Relaxed structures from a DFT study of Zn on Ga's site at the Ga core of the 30° Shockley partial in GaP (F-43m)

They can include metastable forms and reference structures, such as a clean host or a free molecule. Learned potentials proposed many of the starting structures, and made any amorphous part.

The defect in the dipole's cell (Ga287P288Zn, charge -1), relaxed in r2SCAN:
576
Lattice="20.6184 -18.908 0.9328 19.5518 18.908 -0.8187 0 0 15.4207" pbc="T T T"
P 12.016 9.051 -0.346
Ga 27.621 9.828 -0.275
P 16.534 5.897 -0.175
Ga 25.442 6.669 -0.196
P 18.739 9.034 -0.156
P 25.411 9.028 -0.2
Ga 14.26 9.838 -0.224
Ga 20.966 9.816 -0.15
P 14.281 12.197 -0.199
P 21.071 2.741 -0.067
Ga 16.599 3.542 -0.111
Ga 23.29 3.527 -0.092
P 23.224 5.886 -0.145
Ga 18.766 6.676 -0.143
P 20.968 12.175 -0.116
Ga 16.52 12.978 -0.125
Ga 23.187 12.958 -0.143
P 23.212 15.319 -0.071
Ga 21.182 0.382 0.044
P 16.583 15.336 -0.042
Ga 18.819 16.129 -0.017
P 12.471 -0.44 0.141
Ga 14.627 0.399 0.052
Ga 25.83 -2.751 0.226
Ga 12.493 -2.807 0.278
P 30.423 -3.445 0.362
Ga 10.315 -6.059 0.452
Ga 30.397 -5.805 0.466
P 10.346 -3.743 0.458
P 8.069 -6.737 0.572
Ga 5.862 -2.789 0.69
Zn 32.682 -2.703 0.823
P 5.907 -0.411 0.825
Ga 3.757 0.424 0.93
P 39.64 -0.409 1.062
Ga 37.428 0.384 1.122
P 4.058 2.773 1.157
Ga 6.327 3.546 1.219
P 32.877 -0.367 1.26
P 6.385 5.907 1.318
Ga 33.167 3.601 1.445
P 33.2 5.955 1.48
Ga 8.639 6.67 1.498
P 9.214 -0.6 1.617
P 10.986 2.7 1.624
P 30.951 2.898 1.615
Ga 28.76 6.727 1.612
P 28.743 9.076 1.632
Ga 10.896 9.881 1.553
Ga 13.214 3.535 1.732
P 13.162 5.895 1.657
P 26.561 5.899 1.723
Ga 15.402 6.682 1.738
P 15.386 9.041 1.716
Ga 24.301 9.81 1.737
P 17.725 2.747 1.84
P 24.408 2.744 1.839
Ga 19.95 3.53 1.849
Ga 26.62 3.535 1.776
P 19.885 5.888 1.792
Ga 22.11 6.67 1.783
P 22.08 9.029 1.773
Ga 17.621 9.825 1.769
P 17.635 12.184 1.803
P 24.295 12.168 1.766
Ga 19.864 12.97 1.822
P 28.903 -0.39 1.882
Ga 24.54 0.384 1.935
P 19.917 15.331 1.902
Ga 22.141 16.129 1.885
P 15.65 -0.399 2.033
P 22.324 -0.404 1.972
Ga 11.305 0.377 1.994
Ga 17.862 0.392 1.99
P 18.008 -16.148 2.124
Ga 20.227 -15.348 2.091
P 20.232 -3.544 2.106
Ga 15.777 -2.757 2.133
Ga 22.458 -2.762 2.107
P 20.294 -12.985 2.166
Ga 15.862 -12.182 2.224
Ga 22.524 -12.198 2.175
P 15.867 -9.824 2.247
P 22.548 -9.836 2.202
Ga 24.784 -9.051 2.244
Ga 18.087 -9.044 2.204
P 18.066 -6.685 2.187
P 24.777 -6.69 2.217
Ga 20.29 -5.903 2.171
P 13.572 -3.56 2.223
P 26.969 -3.533 2.196
Ga 29.216 -2.721 2.204
Ga 30.968 0.63 2.221
Ga 13.611 -5.921 2.264
Ga 27.016 -5.893 2.281
Ga 9.189 -2.889 2.309
P 29.282 -9.86 2.388
Ga 11.418 -9.075 2.373
P 11.403 -6.724 2.4
P 31.538 -6.652 2.429
Ga 6.956 -5.96 2.513
P 6.975 -3.608 2.563
Ga 7.213 0.393 2.632
Ga 33.794 -5.876 2.658
P 33.842 -3.536 2.722
Ga 36.081 -2.792 2.839
P 2.732 -0.408 2.863
Ga 0.53 0.4 2.919
P 36.335 -0.423 3.036
Ga 34.139 0.369 3.114
P 7.499 2.712 3.134
P 34.252 2.763 3.335
Ga 32.097 6.721 3.427
Ga 9.778 3.45 3.477
P 9.775 5.839 3.457
P 29.857 6.023 3.543
P 12.016 9.048 3.507
Ga 29.888 3.697 3.552
Ga 12.013 6.672 3.559
Ga 14.261 9.831 3.635
Ga 27.632 9.833 3.578
P 14.35 2.744 3.702
P 27.729 2.755 3.697
Ga 16.589 3.531 3.748
P 16.529 5.889 3.681
P 23.231 5.889 3.708
Ga 18.762 6.673 3.712
Ga 25.449 6.679 3.656
P 18.741 9.032 3.698
P 25.417 9.038 3.654
Ga 20.969 9.818 3.705
P 14.281 12.19 3.66
P 20.98 12.18 3.737
Ga 16.519 12.973 3.736
Ga 23.204 12.969 3.711
Ga 27.812 0.368 3.819
P 21.076 2.743 3.785
Ga 23.293 3.528 3.76
P 16.585 15.333 3.827
P 23.257 15.335 3.781
Ga 18.814 16.128 3.847
P 19.004 -0.402 3.909
P 25.609 -0.405 3.902
Ga 14.474 0.394 3.931
Ga 21.213 0.386 3.89
P 21.331 -16.139 4.013
Ga 23.568 -15.34 4.023
Ga 19.114 -2.759 4.025
P 12.23 -0.416 4.039
Ga 16.902 -15.347 4.069
P 16.963 -12.981 4.135
P 23.64 -12.98 4.106
Ga 19.182 -12.194 4.101
P 19.198 -9.831 4.129
Ga 21.426 -9.048 4.126
P 21.41 -6.688 4.107
Ga 16.952 -5.906 4.116
Ga 23.643 -5.907 4.13
P 16.9 -3.547 4.056
P 23.585 -3.549 4.059
Ga 12.439 -2.77 4.137
Ga 25.818 -2.757 4.088
Ga 25.882 -12.197 4.168
P 25.916 -9.831 4.185
Ga 14.758 -9.051 4.186
P 14.737 -6.695 4.176
P 28.175 -6.663 4.236
P 30.45 -3.439 4.223
P 12.545 -9.842 4.269
Ga 28.162 -9.038 4.288
Ga 10.26 -5.901 4.316
Ga 30.421 -5.822 4.32
P 10.221 -3.509 4.327
P 8.061 -6.719 4.427
Ga 5.934 -2.789 4.538
Ga 32.76 -2.743 4.648
P 6.187 -0.421 4.634
Ga 31.016 0.623 4.707
Ga 3.938 0.397 4.752
P 39.58 -0.409 4.936
Ga 37.375 0.393 5
P 4.089 2.76 5.002
P 33.065 -0.414 5.072
Ga 6.345 3.534 5.059
P 6.395 5.901 5.162
Ga 33.187 3.61 5.28
P 33.206 5.96 5.337
Ga 8.644 6.669 5.346
P 30.991 2.869 5.427
Ga 10.898 9.87 5.409
P 10.942 2.675 5.504
P 13.15 5.878 5.516
Ga 28.754 6.737 5.493
P 28.74 9.082 5.497
Ga 13.193 3.51 5.596
Ga 26.61 3.539 5.612
P 19.887 5.887 5.645
P 26.556 5.903 5.579
Ga 15.395 6.668 5.594
Ga 22.112 6.668 5.635
P 15.385 9.029 5.571
P 22.079 9.026 5.628
Ga 17.622 9.816 5.624
Ga 24.3 9.806 5.592
P 24.29 12.162 5.627
P 29.07 -0.341 5.725
P 17.73 2.746 5.691
P 24.4 2.745 5.695
Ga 19.954 3.529 5.702
P 17.642 12.176 5.656
Ga 19.87 12.968 5.673
P 19.93 15.33 5.75
Ga 22.152 16.134 5.726
P 15.671 -0.404 5.829
P 22.302 -0.406 5.843
Ga 17.877 0.391 5.811
Ga 24.508 0.384 5.815
Ga 20.22 -15.344 5.95
P 17.997 -16.143 5.983
P 20.291 -12.981 6.022
Ga 22.521 -12.19 6.032
P 18.064 -6.684 6.048
Ga 20.288 -5.904 6.03
P 13.574 -3.565 6.044
P 20.228 -3.545 5.968
P 26.999 -3.517 6.045
Ga 15.778 -2.762 5.972
Ga 22.453 -2.763 5.967
Ga 11.175 0.367 6.045
Ga 15.868 -12.18 6.078
P 15.868 -9.823 6.107
P 22.55 -9.828 6.057
Ga 18.088 -9.043 6.062
Ga 24.788 -9.044 6.101
P 24.786 -6.68 6.072
Ga 13.615 -5.925 6.104
Ga 27.029 -5.882 6.137
Ga 29.245 -2.68 6.072
P 29.283 -9.861 6.241
Ga 11.418 -9.078 6.196
P 11.406 -6.729 6.192
P 31.534 -6.661 6.293
Ga 6.95 -5.972 6.38
Ga 9.157 -2.886 6.377
Ga 33.787 -5.904 6.513
P 6.95 -3.624 6.457
P 33.829 -3.542 6.617
Ga 36.089 -2.769 6.694
P 2.766 -0.401 6.653
Ga 0.559 0.402 6.727
Ga 7.082 0.411 6.686
P 36.268 -0.403 6.928
Ga 34.052 0.414 7.046
P 7.461 2.74 7.011
P 9.155 -0.594 7.063
P 34.235 2.783 7.196
Ga 9.755 3.469 7.346
P 9.766 5.851 7.315
Ga 32.088 6.726 7.282
Ga 29.898 3.588 7.383
P 29.873 5.95 7.388
Ga 12.011 6.672 7.415
P 12.016 9.048 7.364
Ga 27.62 9.829 7.437
P 27.712 2.77 7.542
P 16.536 5.893 7.535
Ga 25.442 6.669 7.515
P 25.411 9.028 7.511
Ga 14.263 9.826 7.486
P 14.288 12.189 7.511
Ga 27.887 0.414 7.617
P 14.373 2.743 7.555
P 21.07 2.741 7.643
Ga 16.6 3.539 7.599
Ga 23.289 3.527 7.618
P 23.223 5.886 7.566
Ga 18.767 6.674 7.567
P 18.742 9.031 7.554
Ga 20.968 9.814 7.56
P 20.971 12.174 7.594
Ga 16.529 12.971 7.585
Ga 23.19 12.958 7.567
P 23.215 15.318 7.64
P 25.668 -0.394 7.729
P 16.595 15.331 7.67
Ga 18.833 16.131 7.695
P 18.965 -0.4 7.772
Ga 14.627 0.398 7.762
Ga 21.181 0.383 7.754
P 21.34 -16.139 7.859
Ga 16.901 -15.349 7.93
Ga 23.577 -15.343 7.867
P 16.882 -3.543 7.914
P 23.598 -3.543 7.91
Ga 19.099 -2.757 7.881
Ga 25.833 -2.749 7.936
P 12.471 -0.441 7.851
P 16.96 -12.983 7.993
P 23.644 -12.982 7.953
Ga 19.181 -12.196 7.959
Ga 25.888 -12.206 8.017
P 19.201 -9.833 7.984
P 25.917 -9.838 8.038
Ga 14.746 -9.049 8.042
Ga 21.429 -9.047 7.982
P 14.721 -6.689 8.034
P 21.416 -6.687 7.962
Ga 16.941 -5.903 7.973
Ga 23.649 -5.903 7.984
Ga 12.492 -2.807 7.988
P 12.525 -9.823 8.125
Ga 28.161 -9.045 8.144
P 28.17 -6.668 8.094
P 30.428 -3.447 8.094
Ga 10.315 -6.059 8.163
Ga 30.414 -5.832 8.186
P 10.346 -3.743 8.168
P 8.069 -6.737 8.283
Ga 5.864 -2.789 8.4
Ga 32.7 -2.705 8.536
P 5.907 -0.411 8.535
Ga 3.757 0.424 8.642
P 39.643 -0.408 8.773
Ga 37.434 0.391 8.832
P 32.872 -0.358 8.945
P 4.058 2.773 8.867
Ga 6.327 3.545 8.93
P 6.385 5.907 9.029
Ga 33.166 3.597 9.156
P 33.199 5.95 9.19
Ga 8.639 6.667 9.209
P 9.214 -0.601 9.327
P 10.985 2.699 9.335
P 30.953 2.882 9.322
Ga 28.76 6.726 9.323
P 28.742 9.074 9.344
Ga 10.897 9.866 9.267
Ga 13.214 3.534 9.442
P 13.162 5.893 9.367
P 26.56 5.899 9.434
Ga 15.403 6.677 9.447
P 15.389 9.035 9.425
Ga 24.301 9.81 9.447
P 24.407 2.745 9.549
Ga 26.619 3.534 9.487
P 19.885 5.887 9.503
Ga 22.11 6.669 9.494
P 22.08 9.028 9.484
Ga 17.623 9.821 9.479
P 17.639 12.181 9.514
P 24.295 12.168 9.477
Ga 19.868 12.968 9.532
P 28.889 -0.396 9.593
Ga 24.538 0.384 9.646
P 17.724 2.746 9.551
Ga 19.95 3.529 9.56
P 19.923 15.33 9.613
Ga 22.145 16.129 9.595
P 15.649 -0.399 9.743
P 22.323 -0.405 9.682
Ga 11.305 0.376 9.705
Ga 17.862 0.392 9.701
P 18.01 -16.145 9.835
Ga 20.23 -15.347 9.802
P 20.23 -3.545 9.815
Ga 15.776 -2.758 9.843
Ga 22.456 -2.762 9.816
P 20.295 -12.985 9.876
Ga 15.861 -12.186 9.934
Ga 22.525 -12.198 9.886
P 22.549 -9.835 9.912
Ga 18.086 -9.046 9.914
P 18.065 -6.686 9.897
P 24.778 -6.689 9.927
Ga 20.289 -5.903 9.881
P 13.571 -3.56 9.933
P 26.975 -3.536 9.905
P 15.866 -9.827 9.957
Ga 24.785 -9.051 9.955
Ga 13.611 -5.921 9.974
Ga 27.018 -5.896 9.997
Ga 9.19 -2.889 10.02
Ga 29.215 -2.716 9.954
Ga 30.943 0.621 9.959
P 29.28 -9.862 10.1
Ga 11.417 -9.075 10.084
P 11.403 -6.724 10.111
P 31.535 -6.665 10.15
Ga 6.956 -5.96 10.223
P 6.975 -3.607 10.274
Ga 7.213 0.393 10.342
Ga 33.791 -5.909 10.362
P 33.838 -3.549 10.442
Ga 36.103 -2.783 10.541
P 2.732 -0.408 10.574
Ga 0.53 0.4 10.633
P 36.338 -0.421 10.744
P 7.498 2.711 10.845
Ga 34.14 0.353 10.852
P 34.247 2.75 11.042
Ga 32.096 6.719 11.137
Ga 9.778 3.449 11.187
P 9.774 5.837 11.168
P 12.016 9.045 11.221
Ga 29.889 3.688 11.263
P 29.858 6.015 11.252
Ga 12.013 6.669 11.27
Ga 14.261 9.827 11.339
Ga 27.632 9.834 11.288
P 14.35 2.744 11.413
P 27.728 2.752 11.408
P 16.528 5.889 11.392
P 23.23 5.889 11.419
Ga 18.762 6.673 11.423
Ga 25.448 6.679 11.367
P 18.741 9.032 11.41
P 25.417 9.038 11.365
Ga 20.969 9.818 11.416
P 14.281 12.186 11.366
P 20.98 12.18 11.449
Ga 16.519 12.972 11.443
Ga 23.203 12.969 11.421
Ga 27.806 0.365 11.54
P 21.076 2.743 11.496
Ga 16.589 3.531 11.459
Ga 23.292 3.528 11.472
P 16.58 15.331 11.535
P 23.258 15.334 11.492
P 19.003 -0.402 11.62
P 25.604 -0.408 11.612
Ga 14.474 0.394 11.641
Ga 21.212 0.386 11.601
Ga 18.811 16.127 11.552
P 21.331 -16.139 11.724
Ga 23.568 -15.341 11.734
Ga 19.114 -2.76 11.735
P 12.23 -0.416 11.75
Ga 16.901 -15.354 11.781
P 16.96 -12.986 11.846
P 23.639 -12.98 11.817
Ga 19.18 -12.198 11.812
P 19.197 -9.834 11.839
Ga 21.424 -9.05 11.836
P 21.408 -6.69 11.817
Ga 16.952 -5.907 11.827
Ga 23.641 -5.909 11.84
P 23.581 -3.551 11.765
P 16.9 -3.548 11.766
Ga 12.439 -2.77 11.848
Ga 25.813 -2.761 11.798
Ga 25.882 -12.198 11.879
P 25.915 -9.832 11.896
Ga 14.757 -9.052 11.896
P 14.737 -6.696 11.886
P 28.173 -6.666 11.95
P 12.545 -9.844 11.979
Ga 28.161 -9.041 12.002
Ga 10.259 -5.901 12.027
Ga 30.419 -5.828 12.045
P 10.221 -3.509 12.038
P 30.443 -3.443 11.951
P 8.061 -6.719 12.138
Ga 5.934 -2.789 12.249
P 6.187 -0.421 12.345
Ga 32.751 -2.752 12.398
Ga 31.013 0.609 12.442
Ga 3.938 0.396 12.463
P 39.575 -0.41 12.646
Ga 37.368 0.39 12.726
P 4.088 2.759 12.712
P 33.064 -0.421 12.801
Ga 6.345 3.534 12.77
P 6.394 5.899 12.872
Ga 33.186 3.604 12.993
P 33.205 5.956 13.046
P 30.989 2.862 13.14
Ga 8.643 6.668 13.057
Ga 10.895 9.875 13.121
P 10.942 2.675 13.215
P 13.15 5.878 13.228
Ga 28.755 6.736 13.201
P 28.741 9.081 13.205
Ga 13.193 3.511 13.307
Ga 26.61 3.538 13.324
P 26.556 5.903 13.289
Ga 15.394 6.673 13.304
Ga 22.111 6.668 13.347
P 15.382 9.034 13.281
P 22.079 9.027 13.339
Ga 17.619 9.819 13.333
Ga 24.299 9.806 13.303
P 24.289 12.163 13.338
P 29.062 -0.358 13.437
P 17.73 2.747 13.402
P 24.4 2.744 13.406
Ga 19.954 3.53 13.413
P 19.887 5.887 13.356
P 17.637 12.179 13.366
Ga 19.866 12.969 13.383
Ga 22.147 16.134 13.436
P 15.671 -0.404 13.54
Ga 17.877 0.392 13.522
Ga 24.508 0.383 13.528
P 19.924 15.33 13.459
P 22.302 -0.407 13.553
P 17.995 -16.145 13.696
Ga 20.218 -15.346 13.661
P 20.289 -12.983 13.733
Ga 22.519 -12.192 13.742
Ga 20.288 -5.905 13.74
P 20.228 -3.546 13.677
P 26.983 -3.521 13.749
Ga 15.779 -2.762 13.682
Ga 22.453 -2.764 13.677
Ga 15.866 -12.182 13.789
P 15.867 -9.824 13.817
P 22.547 -9.83 13.767
Ga 18.087 -9.045 13.772
Ga 24.785 -9.047 13.812
P 18.063 -6.685 13.758
P 24.781 -6.684 13.782
Ga 13.616 -5.925 13.814
P 13.575 -3.565 13.754
Ga 29.233 -2.704 13.817
Ga 11.175 0.368 13.755
Ga 11.418 -9.079 13.906
P 11.406 -6.729 13.902
Ga 27.022 -5.885 13.851
P 29.281 -9.863 13.953
P 31.534 -6.661 14.008
Ga 6.95 -5.972 14.09
Ga 9.157 -2.886 14.088
Ga 33.79 -5.886 14.215
P 6.95 -3.624 14.168
P 33.815 -3.553 14.333
Ga 36.054 -2.783 14.399
P 2.764 -0.402 14.363
Ga 0.555 0.399 14.438
Ga 7.082 0.411 14.396
P 36.254 -0.41 14.642
P 7.461 2.74 14.722
P 9.155 -0.594 14.774
Ga 34.035 0.415 14.8
P 34.237 2.788 14.907
P 9.766 5.851 15.026
Ga 32.089 6.726 14.992
Ga 9.755 3.47 15.056
Ga 29.896 3.591 15.096
P 29.873 5.953 15.096
Ga 12.01 6.677 15.126
Ga 27.891 0.412 15.333
P 14.373 2.744 15.265
P 27.712 2.769 15.252
P 25.67 -0.395 15.439
P 18.965 -0.4 15.483
P 21.338 -16.141 15.569
Ga 16.899 -15.346 15.643
Ga 23.575 -15.345 15.577
P 16.883 -3.543 15.624
P 23.594 -3.543 15.62
Ga 19.101 -2.757 15.591
P 16.961 -12.98 15.704
P 23.641 -12.984 15.663
Ga 19.181 -12.195 15.67
Ga 25.885 -12.209 15.727
P 19.201 -9.832 15.695
P 25.913 -9.842 15.748
Ga 21.428 -9.047 15.693
P 14.722 -6.689 15.744
P 21.414 -6.687 15.672
Ga 16.941 -5.903 15.684
Ga 23.647 -5.903 15.694
P 12.526 -9.823 15.835
Ga 14.747 -9.049 15.752
P 28.164 -6.677 15.803
Ga 28.155 -9.047 15.854
